First-principles data

compound, system, method, closest Sb···Sb contact within the cluster [Å], closest contact with a surface Se atom [Å], q_B(cluster) [e], net spin magnetization of the cluster by Hirshfeld partitioning [Bohr magnetons], "E_adh (vs. isolated cluster at its as-adsorbed geometry, positive if bound) [eV]"
Sb_6 cluster on monolayer MoSe₂, lowest heaped or upright form, r²SCAN+rVV10, 2.85, 3.66, 0.12, 0.0, 0.91